YSc2InN4 in P2/m, +2.25% biaxial strain in the (001) plane; WC; calculated smallest direct gap 0.679 eV
GaNbO$_{4}$ in Cmmm, +1.5% biaxial strain parallel to (001); HSE06@PBE; calculated smallest direct gap 3.436 eV
In$_{3}$Al$_{2}$GaN$_{6}$ in P31m; r2SCAN meta-GGA; calculated smallest direct gap 1.181 eV
GeSi$_{5}$N$_{8}$ in I$\bar{4}$, +2.25% biaxial strain parallel to (100); DFT-LDA; calculated smallest direct gap 3.375 eV
HgMg$_{7}$Te$_{8}$ in Pm; HSE06@PBE; calculated smallest direct gap 2.128 eV
Sb$_{2}$SeTe$_{2}$, nanosheet, ε$_{biax}$ = +1.5% in plane; GGA-PBEsol (remark: doubtful); calculated smallest direct gap 0.952 eV
rhombohedral InGaAl2O6 in R3; HSE06@PBE; calculated smallest direct gap 4.781 eV
WSeTe, nanosheet; GGA-PBE; calculated smallest direct gap 1.198 eV